Simulation summary

amorphous HfO2 with 6.7 OH per nm², reaction O-H* + MoO2Cl2 → O-MoO2Cl* + HCl at a full inhibitor layer of 3-hexyne (bound by hexyne + H* → C6H11*; 2.5 per nm²), less one molecule per cell,, 1.19 nm² cell, gas at 10 Pa / transition-state theory on optB88-vdW//r²SCAN+rVV10 (remark: not checked against measurements; from a constrained structure, not a true saddle; one patch of a glass that a learned potential made; with estimated vibrations) / log10 of the rate constant of the reaction from the adsorbed state in s⁻¹ (400 °C): 13.0 / log10 of the reverse rate constant in s⁻¹ (400 °C): 11.3 / log10 of the reaction probability per collision (400 °C): 0.0
bare TiN(100), bis(N,N'-diisopropylacetamidinato)manganese adsorbed, 1.78 nm² cell / r²SCAN+rVV10 (remark: not checked against measurements) / molecular adsorption energy (negative if bound): -2.58 eV